Simulation summary

DFT-LDA run on rutile phase of TiO₂, (100) film at +3% biaxial strain, space group Pnn2, the ideal rutile cell's axes (remark: the same calculation in r2SCAN+rVV10 missed its lab check; the cell is polar, so this may be a frozen ferroelectric's response; r2SCAN+rVV10 missed a lab check of how strain shifts anatase's soft mode; undoped rutile TiO2 comes out much too soft) finished: soft-mode frequency along a = 154 cm-1, soft-mode frequency along b = 119 cm-1, soft-mode frequency along c = 153 cm-1, soft-mode share of the ionic permittivity along a = 0.97, soft-mode share of the ionic permittivity along b = 0.98, soft-mode share of the ionic permittivity along c = 0.93
r²SCAN+rVV10 run on polar orthorhombic (Pca2_1) HfO₂, Sn on 6.25% of cation sites, uncompensated O vacancies on 3.12% of O sites, zero pressure, one Hf₃₀Sn₂O₆₂ SQS (remark: not checked against measurements) finished: lattice constant a = 5.250 Å, lattice constant b = 5.002 Å, lattice constant c = 5.062 Å
detailed balance with unit sticking on r²SCAN+rVV10//rev-vdW-DF2 run on Si₂H₆ adsorbed on RhSi(011) (MnP type, b < a < c setting) with Si termination (remark: the same calculation in rev-vdW-DF2 missed its lab check on binding energies; some starts fell apart, so it may be short-lived) finished: log10 of the desorption rate constant in s⁻¹ (200 °C) = 6.1, log10 of the desorption rate constant in s⁻¹ (300 °C) = 8.1, log10 of the desorption rate constant in s⁻¹ (400 °C) = 9.4
r²SCAN+rVV10//rev-vdW-DF2 run on *SiH₂F → *SiHF + *H over W(110) (remark: not checked against measurements) finished: reaction energy (each species adsorbed separately) = -0.45 eV
r²SCAN with HSE06 band edges run on monoclinic hafnium dioxide (space group No. 14), P interstitial defect (Pᵢ), at the chemical-potential limit giving the lowest formation energy, Δμ(P) = 0 eV (elemental reference) (remark: a lower state may be missing; not checked against measurements) finished: formation energy with Fermi level at valence band top (charge +3) = -5.70 eV, formation energy with Fermi level at valence band top (charge +2) = -1.22 eV, formation energy with Fermi level at valence band top (charge +1) = 1.34 eV, formation energy with Fermi level at valence band top (charge 0) = 6.24 eV, formation energy with Fermi level at valence band top (charge -1) = 9.47 eV, formation energy with Fermi level at valence band top (charge -2) = 14.29 eV
TASK run on V_O defect in the interface region of a-Al₂O₃ on a-InGaZnO₄, 5.1 angstroms inside the Al₂O₃ (amorphous) from interface 1 (remark: one site in one model; one charge is only metastable; the same calculation in HSE06 missed its lab check) finished: transition level above valence band of amorphous InGaZnO4 (+1/0) = 2.76 eV
GGA-PBEsol run on rutile TiO₂ codoped with 1 Mg_Ti and 2 Ta_Ti per 16 f.u., energetically preferred among the configurations studied, no residual stress, space group No. 8 (Cm), a ≤ b (ideal rutile host axes), monodomain at 0 K with strain held fixed (remark: the same calculation in r2SCAN+rVV10 missed its lab check; the rutile cell can't hold a distortion that may lower it; functionals disagree on how polar it is; the cell is polar, so this may be a frozen ferroelectric's response; undoped rutile TiO2 comes out much too soft) finished: mean static permittivity = 201, static permittivity along a = 182, static permittivity along b = 182, static permittivity along c = 238
ωB97M-V//r²SCAN+rVV10 run on HCl on an initially clean (110) surface of In₀.₅Ga₀.₅As, molecular adsorption, coverage 0.69 nm⁻² (remark: the same calculation in r2SCAN+rVV10 missed its lab check; the alloy is an ordered stand-in; at best metastable, as a reacted form is lower in r2SCAN+rVV10) finished: adsorption energy (negative if bound) = -0.44 eV
DD-PBE0 + transition-state theory with r²SCAN prefactors run on vacant O site in amorphous InGaZnO₄, 168-atom supercell, sample 6 (remark: a learned potential made the glass; not checked against measurements) finished: log10 of the defect's diffusivity in cm²/s (at 100 °C, Fermi level at the conduction band minimum, with trapping at charge 0) = -23.5, log10 of the defect's diffusivity in cm²/s (at 200 °C, Fermi level at the conduction band minimum, with trapping at charge 0) = -18.5, log10 of the defect's diffusivity in cm²/s (at 300 °C, Fermi level at the conduction band minimum, with trapping at charge 0) = -15.2, log10 of the defect's diffusivity in cm²/s (at 400 °C, Fermi level at the conduction band minimum, with trapping at charge 0) = -12.9
rev-vdW-DF2//r²SCAN+rVV10 run on clean silicon (001) surface with a 2×1 reconstruction, reaction GeH4(g) → GeH3* + H* (dissociative adsorption; GeH3 goes to the Ge atom and H to the Si atom) at neighbouring atoms of two dimers in one row (bare Si and bare Ge), lateral cell area of 2.36 nm² (remark: not checked against measurements) finished: adsorption energy before reaction (negative if bound) = -0.40 eV
r²SCAN+rVV10 run on Ru(0001) (clean surface), reaction RuO4 → RuO3* + O* at a full inhibitor layer of (dimethylamino)trimethylsilane (bound by SiMe3(NMe2) → SiC5H14N* + ½ H2; 1.9 per nm²), less one molecule per cell,, slab cell with a surface area of 1.57 nm² (remark: an unconfirmed saddle) finished: reacting Ru-O distance at the transition state (shorter of two) = 2.04 Å, reacting Ru-O distance at the transition state (longer of two) = 2.33 Å
TASK on r²SCAN geometries run on hexagonal SiC (4H, P6₃mc) with 3.0×10²¹ N atoms/cm³ occupying 6.25% of the Si positions, neutral impurity under periodic boundary conditions, cubic-like (k) site surrounded by 4 C, site-symmetry group m (Cs), cell held at the undoped r2SCAN lattice, without spin-orbit coupling (remark: not checked against measurements; another form is close in energy, and other methods may prefer it; the valence band edge is ill-defined) finished: calculated mean energy of the lowest minority-spin impurity band in the gap (above the valence band edge) = 0.17 eV, calculated bottom of the lowest minority-spin impurity band in the gap (above the valence band edge) = -0.64 eV, calculated top of the lowest minority-spin impurity band in the gap (above the valence band edge) = 0.73 eV, filling of the lowest minority-spin impurity band in the gap = 100 %, share on N of the lowest minority-spin impurity band in the gap = 12 %, share on N's neighbors of the lowest minority-spin impurity band in the gap = 40 %
r²SCAN+rVV10 run on (010) surface of YF₃, top Y atom (originally bonded to 8 F) carrying 1 CH3 (the surface has 1 F fewer), A = 1.66 nm² per surface cell finished: Bader charge of the Y atom = 2.37 e, total Bader charge of the ligands = -0.67 e, outward displacement of the Y atom = 0.00 Å, length of the Y atom's shortest bond to the surface = 2.24 Å, number of the Y atom's remaining bonds to the surface = 7
r²SCAN-D4//ωB97X-D3(BJ) run on the gas-phase dissociative ionization e⁻ + AlCl(PH3) → Al(PH3)⁺ + Cl + 2 e⁻ (remark: not checked against measurements) finished: thermochemical threshold energy at 0 K = 10.48 eV
LDA on r²SCAN+rVV10 geometries run on P in place of N at the 180° domain wall on (10-10) in wurtzite AlN, the zigzag inversion boundary IDB*, charge 0, one defect per 93 Å² of wall (remark: not checked against measurements) finished: binding energy to the wall (positive if they attract) = 0.028 eV, size of its energy difference between the two domains = 0.000 eV
LAK + Landauer transport run on Ta solutes at the symmetric Σ11 (113)[1-10] tilt boundary in fcc Ir, substitutional at Ir site, 2.72 solute atoms/nm² (remark: the same calculation in r2SCAN missed its lab check on pure metals' clean boundaries; may not be converged) finished: specific resistance added to the clean boundary's = 0.158 fΩ m², specific resistance = 0.456 fΩ m², mean electron reflection probability = 47.8 %, Landauer conductance per area = 1.047 ×10¹⁵ S/m²
rev-vdW-DF2 run on CH₃C(CH₂)NC(CH₃)NCCH₂/δ-Ni₂Si(100) (Ni-terminated, axes b < a < c) (remark: this method missed its lab check) finished: adsorption energy (negative if bound) = -3.56 eV, formation energy (against CH4(g), NH3(g) and H2(g)) = 6.90 eV
HSE06 on r²SCAN geometries run on amorphous In-Ga mixed oxide with a molar In-to-Ga ratio of 1:5, O atom (bonded to 2 In and 2 Ga; 3.51 Å from the defect) at an O vacancy holding one H (charge +1; as H on metal; the missing O was bonded to 3 Ga; nearest metals Ga at 1.9 Å, Ga at 2.1 Å, Ga at 2.3 Å, In at 3.0 Å and Ga at 3.4 Å) (remark: such values missed their lab check; a learned potential made the glass) finished: quadrupole coupling C_Q of ¹⁷O = 2.06 MHz
HISS run on c-indium sesquioxide, Fe dopant on an In site (Fe_In), on In bonded to 6 O at 2.19 Å on average, magnetization 4 μB per cell at charge +1 and 5 μB per cell at charge 0 (remark: such values missed their lab check) finished: relaxation energy (charge +1, from the geometry of charge 0) = 0.85 eV, Huang Rhys factor (charge +1, from the geometry of charge 0) = 21, effective phonon energy (charge +1, along the +1/0 configuration coordinate) = 35 meV, relaxation energy (charge 0, from the geometry of charge +1) = 1.18 eV, Huang Rhys factor (charge 0, from the geometry of charge +1) = 29, effective phonon energy (charge 0, along the +1/0 configuration coordinate) = 37 meV
r²SCAN+rVV10 run on monoclinic HfO₂, space group P21/c, with La on 12.5% and Ta on 12.5% of cation sites, zero pressure, one Hf₂₄La₄Ta₄O₆₄ SQS (remark: not checked against measurements; the polar phase is strongly distorted) finished: energy relative to the polar Pca21 phase = 0.3 meV per formula unit
detailed balance with unit sticking on optB88-vdW//rev-vdW-DF2 run on CH₄ adsorbed on Si-terminated t-MoSi₂(112) (remark: the same calculation in rev-vdW-DF2 missed its lab check on binding energies) finished: log10 of the desorption rate constant in s⁻¹ (200 °C) = 10.8, log10 of the desorption rate constant in s⁻¹ (300 °C) = 11.0, log10 of the desorption rate constant in s⁻¹ (400 °C) = 11.0
HSE06 hybrid DFT run on CuAu-ordered GaAlAs2 (space group P-4m2), Ti on Al's site, an ordered alloy (remark: this method missed its lab check) finished: highest stable charge = 1 e, lowest stable charge = -1 e
GGA-PBEsol run on hcp Ru(0001) / C11b MoSi2(110) junction, bottom → top, 3:1 surface cells, ε_max = 1.9%, close-packed rows ∥ (remark: the same calculation in r2SCAN missed its lab check; an idealized interface) finished: work of adhesion (between the lower Ru and the upper MoSi2) = 5.03 J/m²
HSE06 hybrid DFT run on corundum (aluminium oxide), Au interstitial defect (Auᵢ), total magnetic moment 0 μB for q = +3 and 1 μB for q = +2, metastable configuration at q = +2 (remark: the same atoms are lower as another defect; such values missed their lab check) finished: emission width at 0 K (electron capture at charge +3) = 0.67 eV, emission width at 0 K (hole capture at charge +2) = 0.61 eV
r²SCAN-D4//ωB97X-D3(BJ) run on gas-phase dissociative ionization e⁻ + GeHEt2 → GeEt2⁺ + H + 2 e⁻ (remark: not checked against measurements) finished: thermochemical threshold energy at 0 K = 9.87 eV
r²SCAN + T-matrix and Boltzmann transport run on β-gallia (space group No. 12), Fe dopant on a Ga site (Fe_Ga), octahedral Ga site, charge +2, 3 unpaired electrons, no free-carrier scattering, 1e20 defects/cm³, axes b < c < a (remark: this method missed its lab check on dopants that give free carriers; the defect's scattering is probably a little low; leaves out scattering by the defect's spin or reorientation; the change in the bonds probably reaches beyond the atoms calculated) finished: lattice thermal conductivity at 300 K (along a) = 12.8 W/(m K), lattice thermal conductivity at 300 K (along b) = 20.0 W/(m K), lattice thermal conductivity at 300 K (perpendicular to a and b) = 16.4 W/(m K)
harmonic transition-state theory on rev-vdW-DF2 run on reaction Ti(CH3CH(CH2)CH3)I3* → Ti(CH3C(CH2)CH3)I3* + H* on Al-terminated γ-TiAl(110) (remark: this method missed its lab check on barriers; further bonds break past the saddle) finished: log10 of the forward rate constant in s⁻¹ (200 °C) = 3.5, log10 of the forward rate constant in s⁻¹ (300 °C) = 5.2, log10 of the forward rate constant in s⁻¹ (400 °C) = 6.4, log10 of the backward rate constant in s⁻¹ (300 °C, per site at unit coverages) = 5.7
r2SCAN meta-GGA run on amorphous mixed oxide of indium, gallium and zinc in the atomic proportions 5:1:3, In atom (bonded to 6 O; 3.05 Å from the defect) at interstitial H (charge +1; as a hydroxyl; nearest metals Zn at 2.4 Å, In at 2.5 Å, In at 2.8 Å, In at 3.0 Å and In at 3.1 Å) (remark: not checked against measurements; a learned potential made the glass; without the cell's charged background, about 0.2 eV higher per unit of positive charge; with the core hole its sign may differ) finished: initial-state In 1s binding-energy shift (relative to its element's mean in the defect-free film) = 0.03 eV, initial-state In 1s binding-energy shift (relative to the same atom without the defect) = 0.07 eV
rev-vdW-DF2 on r²SCAN+rVV10 geometries run on Cu (single atom) / free-standing pristine 1L 1H-MoSe₂ (remark: the same calculation in r2SCAN+rVV10 missed its lab check) finished: binding energy (at its deepest site, against the free atom, positive if bound) = 1.22 eV, energy relative to the free atom (at the transition state for passing through) = 0.95 eV
transition-state theory on r²SCAN+rVV10 run on Cu(111) (clean surface), HfI4 adsorbed on a full inhibitor layer of pyridine (bound by pyridine → C5H4N* + ½ H2; 4.7 per nm²), 1.48 nm² supercell, gas pressure 10 Pa (remark: not checked against measurements; with estimated vibrations) finished: log10 of the equilibrium fractional coverage by the intact molecule, ignoring reactions (250 °C) = -9.1
r²SCAN + Landauer transport run on P substituting for Sc at the Σ11 (113)[1-10] symmetric tilt grain boundary in L12 Al3Sc, 1.81 solute atoms/nm² (remark: this method missed its lab check on pure metals' clean boundaries; the solute changed the boundary's structure; may not be converged) finished: specific resistance added to the clean boundary's = -0.3 fΩ m², specific resistance = 1.44 fΩ m², mean electron reflection probability = 45.2 %, Landauer conductance per area = 0.3140 ×10¹⁵ S/m²
GGA-PBEsol run on 4H-silicon carbide, diffusion of interstitial Co, path: the lowest for long-range travel within one plane, charge +1 (remark: the supercell may bias an open shell's anisotropy; not checked against measurements) finished: lowest principal value of the saddle's elastic dipole less the ground state's orientation average (positive if it expands the crystal) = 1.2 eV, middle principal value of the saddle's elastic dipole less the ground state's orientation average (positive if it expands the crystal) = 8.1 eV, highest principal value of the saddle's elastic dipole less the ground state's orientation average (positive if it expands the crystal) = 16.3 eV